DFT results

## tetragonal YTiIr2Al (space group I-4m2)
DFT (LDA) results
density of states within about 0.2 eV of the Fermi level: 0.772 states/eV per atom

## TaNbAgNi (space group P4mm)
DFT (LDA) results
density of states within about 0.2 eV of the Fermi level: 0.809 states/eV per atom
mean Fermi velocity: 2.750 10⁵ m/s

## Zr2O (space group P-3m1)
HISS results
density of states within about 0.2 eV of the Fermi level: 0.214 states/eV per atom
mean Fermi velocity: 7.500 10⁵ m/s

## Ti2IrSi3 (space group P4/mmm)
TM results
density of states within about 0.2 eV of the Fermi level: 0.504 states/eV per atom

## Ca6Mg2O (space group Fm-3m)
DFT-PBEsol results
density of states within about 0.2 eV of the Fermi level: 0.850 states/eV per atom

## hexagonal TiRu7 (space group P-6m2)
BEEF-vdW results
density of states within about 0.2 eV of the Fermi level: 1.067 states/eV per atom

## cubic VFe3 (space group Pm-3m)
DFT (LDA) results
density of states within about 0.2 eV of the Fermi level: 1.235 states/eV per atom
mean Fermi velocity: 3.211 10⁵ m/s
spin polarisation near the Fermi level: -15.64 %
largest spin moment on one atom: 0.755 μB

## trigonal TiAuB (space group P-3m1)
r2SCAN+rVV10 results
density of states within about 0.2 eV of the Fermi level: 0.386 states/eV per atom

## orthorhombic Ru2PtAl3 (space group Cmmm), 3 GPa
DFT (LDA) results
density of states within about 0.2 eV of the Fermi level: 0.270 states/eV per atom

## cubic AlCo2Ga (space group Fm-3m)
DFT-r2SCAN results
density of states within about 0.2 eV of the Fermi level: 0.489 states/eV per atom
mean Fermi velocity: 2.856 10⁵ m/s

## trigonal CoPdNi4 (space group P3m1), +1.2% strain applied along the [11-20] axis
HISS results
remark: doubtful: the cell isn't fully relaxed
density of states within about 0.2 eV of the Fermi level: 0.258 states/eV per atom
spin polarisation near the Fermi level: -12.55 %
largest spin moment on one atom: 2.403 μB
energy relative to the unstrained cell: -58.59 meV/atom
uniaxial stress, positive in tension: -1.984 GPa

## CaTi2N3 (space group Immm)
DFT-HSE06 results
density of states within about 0.2 eV of the Fermi level: 0.295 states/eV per atom
shear modulus (Hill average): 107.2 GPa
Young's modulus (Hill average): 269.9 GPa
Poisson's ratio (Hill average): 0.258
longitudinal speed of sound in a polycrystal: 8.854 km/s
transverse speed of sound in a polycrystal: 5.054 km/s

## LaSc2Zn (space group P4/mmm)
AM05 results
density of states within about 0.2 eV of the Fermi level: 1.276 states/eV per atom

## monoclinic Au2Ge2BiSb (space group Pm), uniaxial [001] strain of +1%, laterally clamped
DFT-r2SCAN results
density of states within about 0.2 eV of the Fermi level: 0.439 states/eV per atom

## Bi2Sc2AlN5 (space group R3m)
DFT-PBEsol results
density of states within about 0.2 eV of the Fermi level: 0.154 states/eV per atom

## tetragonal HfW2VC4 (space group P4/mmm), fixed HfTa2VC4 cell
DFT-PBEsol results
density of states within about 0.2 eV of the Fermi level: 0.472 states/eV per atom

## L10 NiPd
HISS results
remark: doubtful: it relaxed to a cell whose proportions differ from the given one's by over 8%
density of states within about 0.2 eV of the Fermi level: 0.342 states/eV per atom
spin polarisation near the Fermi level: -51.53 %
largest spin moment on one atom: 1.496 μB

## TiRuGe (space group P63/mmc)
r2SCAN+D3(BJ)+SOC results
remark: doubtful
density of states within about 0.2 eV of the Fermi level: 0.567 states/eV per atom

## tetragonal TiPtCu2 (space group P4/mmm)
DFT-HSE06 results
density of states within about 0.2 eV of the Fermi level: 0.857 states/eV per atom
mean Fermi velocity: 3.523 10⁵ m/s

## orthorhombic Ta5V (space group Cmmm)
DFT-HSE06 results
density of states within about 0.2 eV of the Fermi level: 1.024 states/eV per atom

## orthorhombic Sc4Nb3Se (space group Cmmm)
DFT-PBEsol results
density of states within about 0.2 eV of the Fermi level: 0.958 states/eV per atom

## cubic V2MoCu (space group Fm-3m)
SG4 results
density of states within about 0.2 eV of the Fermi level: 1.269 states/eV per atom

## triclinic K3ZnF6 (space group P-1), +3% biaxial strain parallel to (001), zero out-of-plane strain
DFT-r2SCAN results
remark: doubtful: a missing or small moment may come from starting with too little spin, or none
density of states within about 0.2 eV of the Fermi level: 1.037 states/eV per atom

## monoclinic Co5Ir (space group C2/m)
DFT-HSE06 results
density of states within about 0.2 eV of the Fermi level: 0.248 states/eV per atom
spin polarisation near the Fermi level: -17.16 %
largest spin moment on one atom: 2.279 μB